Calculated properties

| Formula | Space group | Method | Remark | Result | expt. |
|---|---|---|---|---|---|
| La2YSbO7 | Imma | hybrid DFT (HSE06) | - | theoretical least direct gap 4.73 eV; theoretical band gap with spin-orbit coupling 4.53 eV; theoretical least direct gap with spin-orbit coupling 4.73 eV | - |
| TlPb2YBr8 | P2/m | hybrid DFT (HSE06) | - | theoretical least direct gap 3.66 eV; theoretical band gap with spin-orbit coupling 2.83 eV; theoretical least direct gap with spin-orbit coupling 3.19 eV | - |
| Np3CmO8 | P-1 | r2SCAN+U | - | theoretical least direct gap 0.57 eV; theoretical band gap with spin-orbit coupling 0.15 eV | - |
| PbCd(SeO4)2 | R-3 | hybrid DFT (HSE06) | - | theoretical least direct gap 5.27 eV; theoretical band gap with spin-orbit coupling 4.83 eV; theoretical least direct gap with spin-orbit coupling 5.02 eV | - |
| rock-salt NaCl | Fm-3m | hybrid DFT (HSE06) | - | theoretical least direct gap 6.56 eV; theoretical band gap with spin-orbit coupling 6.52 eV | band gap 8.8 eV (single crystal, approximate, from Wannier-Mott exciton series limit), band gap 8.5 eV (NaCl type) |
| CaGd2O4 | Cmcm | DFT (r2SCAN) | - | theoretical least direct gap 3.46 eV | - |
| Li2Tl3InI6 | C2/m | r2SCAN+rVV10 | - | theoretical least direct gap 1.95 eV; theoretical band gap with spin-orbit coupling 1.61 eV | - |
| LiWO3 | C2/m | r2SCAN+U | - | theoretical least direct gap 2.01 eV; theoretical band gap with spin-orbit coupling 1.89 eV; theoretical least direct gap with spin-orbit coupling 1.96 eV | - |
| NaSr2IO6 | P21/c | hybrid DFT (HSE06) | - | theoretical least direct gap 4.84 eV; theoretical band gap with spin-orbit coupling 4.74 eV; theoretical least direct gap with spin-orbit coupling 4.84 eV | - |
| NaBaCeCl6 | P-31c | r2SCAN+U | - | theoretical least direct gap 2.16 eV | - |
| S5I2O18 | C2/c | hybrid DFT (HSE06) | - | theoretical least direct gap 4.37 eV; theoretical band gap with spin-orbit coupling 4.31 eV; theoretical least direct gap with spin-orbit coupling 4.31 eV | - |
| Ca6Sn2O | Fm-3m | DFT (r2SCAN) | - | theoretical least direct gap 0.57 eV; theoretical band gap with spin-orbit coupling 0.43 eV | - |
| FeGaF6 | R-3 | hybrid DFT (HSE06) | - | theoretical least direct gap 5.28 eV | - |
| Gd2BiAuO6 | P-1 | DFT (r2SCAN) | - | theoretical least direct gap 1.04 eV; theoretical band gap with spin-orbit coupling 0.94 eV | - |
| Rb4OsN3 | P-1 | hybrid DFT (HSE06) | - | theoretical least direct gap 1.12 eV | - |
| La2O2(O2) | Immm | hybrid DFT (HSE06) | - | theoretical least direct gap 4.51 eV; theoretical band gap with spin-orbit coupling 4.52 eV | - |
| C10H22CoN4O16P4 | P-1 | r2SCAN+U+rVV10 | - | theoretical least direct gap 3.98 eV | - |
| Li2Cr2O7·2H2O | C2/c | hybrid DFT (HSE06) | - | theoretical least direct gap 4.22 eV; theoretical band gap with spin-orbit coupling 4.10 eV | - |
| Am2O2S | P-3m1 | hybrid DFT (HSE06) | - | theoretical least direct gap 1.68 eV | - |
| RbCu(CO3)2 | R-3 | DFT (r2SCAN) | - | theoretical least direct gap 1.17 eV | - |
| Ac2In(SH)S4 | Cmc21 | hybrid DFT (HSE06) | - | theoretical least direct gap 2.35 eV; theoretical band gap with spin-orbit coupling 2.35 eV; theoretical least direct gap with spin-orbit coupling 2.35 eV | - |
| Fr2TaBr6 | Fm-3m | hybrid DFT (HSE06) | - | theoretical least direct gap 1.40 eV | - |
| Cs2TlScBr6 | R-3 | hybrid DFT (HSE06) | - | theoretical least direct gap 4.00 eV; theoretical band gap with spin-orbit coupling 3.84 eV; theoretical least direct gap with spin-orbit coupling 3.86 eV | - |
| Na2ErYTe4 | P2/m | hybrid DFT (HSE06) | 4f levels left out | theoretical least direct gap 1.82 eV; theoretical band gap with spin-orbit coupling 1.51 eV; theoretical least direct gap with spin-orbit coupling 1.51 eV | - |